Sr2PtBiN in P4/mmm
functional: HSE06
computed band-gap energy (incl. SOC): 0.00 eV

K2TeCl4 in I4/mmm
functional: r2SCAN+rVV10
ab-plane hole mass: 3.6 mₑ
hole effective mass along c: 2.2 mₑ

ZrTi6Sn4 in R-3m
functional: r2SCAN
N(EF) with SOC: 0.59 per eV per atom

Zr2IrP in P21/m
functional: r2SCAN
formation energy per atom: -1.2 eV/atom

La5Zn4Al in P4/mmm
functional: r2SCAN
formation energy per atom: -0.3 eV/atom

Ba2Ni2Ge2N in C2/m
functional: r2SCAN
L*: 73
CIELAB a* (+ red, − green): 2
b* coordinate in CIELAB colour space: 5
chroma C*: 5

LaAu4Zn6 in P-6m2
functional: r2SCAN
shear modulus: 19.9 GPa
E-modulus: 56.2 GPa
Poisson's ratio ν: 0.41
mass density: 11.1 g/cm3
K: 105 GPa
universal elastic anisotropy index: 0.65

KRhNp2S4 in Cmcm
functional: r2SCAN
Fermi-level density of states: 0.29 per eV per atom